First-principles data

Co2Si(001) contact on TiS3(001) / r2SCAN+rVV10 with HSE06 band edges (remark: this method failed a lab check: a barrier's change between two metals on one substrate) / Φ_Bn 0.13 eV / Φ_Bp 0.96 eV
interface between V2C and Si(111) / r2SCAN with HSE06 band edges (remark: this method failed its lab check) / Φ_Bn 0.42 eV / Φ_Bp 0.70 eV
NiSi on Si(111), with segregated Al / r2SCAN with HSE06 band edges (remark: this method failed its lab check) / Φ_Bn 0.62 eV / Φ_Bp 0.50 eV
P21/c Pt5Se4(001) on C2/m Y2Si2O7(010) / r2SCAN+rVV10 with HSE06 band edges (remark: this method failed a lab check: a barrier's change between two metals on one substrate) / Φ_Bn 4.18 eV / Φ_Bp 2.43 eV
monolayer MoSe2 on V(110) / r2SCAN+rVV10 with HSE06 band edges (remark: this method failed a lab check: a barrier's change between two contacts, against spectra) / Φ_Bn 0.847 eV / Φ_Bp 0.958 eV
interface between Ta2AlC and InGaAs2(001) / r2SCAN with HSE06 band edges (remark: this method failed its lab check) / Φ_Bn -0.08 eV / Φ_Bp 0.60 eV
CuPd(110)/In2O3(0001) (corundum structure) interface / r2SCAN+rVV10 with HSE06 band edges / Φ_Bn 0.05 eV
interface between Mg3La and ZnO(0001) / r2SCAN with HSE06 band edges (remark: this method failed its lab check) / Φ_Bn 0.06 eV / Φ_Bp 2.44 eV
α-FeSi2 on Si(110), with segregated Li / r2SCAN with HSE06 band edges (remark: this method failed its lab check) / Φ_Bn 0.38 eV / Φ_Bp 0.74 eV
interface between Be and c-BN(001) / r2SCAN with HSE06 band edges (remark: this method failed its lab check) / Φ_Bn 3.17 eV / Φ_Bp 2.61 eV
monolayer HfS2 on RuAl(110) / r2SCAN+rVV10 with HSE06 band edges (remark: the sheet didn't stay whole; this method failed a lab check: a barrier's change between two contacts, against spectra) / Φ_Bn 0.505 eV / Φ_Bp 1.548 eV
P63/mmc Be(0001) on P-6m2 InSe(0001) / r2SCAN+rVV10 with HSE06 band edges (remark: this method failed a lab check: a barrier's change between two metals on one substrate) / Φ_Bn 0.73 eV / Φ_Bp 0.38 eV
Ge in place of Ga at the interface of Pd(001) on GaAs(001), 1.56×10¹⁴ per cm² / r2SCAN (remark: an idealized interface; this method failed its lab check on Si and Ge) / electron Schottky barrier height 0.51 eV / Schottky barrier height for holes 0.45 eV
Pd(111)/GeO2(110) (rutile structure) interface / r2SCAN+rVV10 with HSE06 band edges / Φ_Bn 0.91 eV
Nb(110)/HfO2(111) (baddeleyite structure) interface / r2SCAN+rVV10 with HSE06 band edges / Φ_Bn 1.47 eV
interface between ScSe and ZnO(000-1) / r2SCAN with HSE06 band edges (remark: this method failed its lab check) / Φ_Bn -0.03 eV / Φ_Bp 2.53 eV